First-principles data

Task: estimate the DFT code (r2SCAN) result for OV⁰ in 3C-SiC at (+2, +2, +1.5)% strain.
Answer: E_ZPL 1.287 eV, Huang-Rhys (HR) factor S 1.80 and Stark dipole moment along z -1.86 D

Q: What does VASP (PBE, k-mesh) give for VV⁰ in 3C-SiC with cap Sn+Sn+Sn at (+2, +2, +2)% strain?
A: The E_ZPL is 0.8183 eV, the Huang-Rhys (HR) factor S is 0.922 and the Stark dipole moment along z is -2.52 D.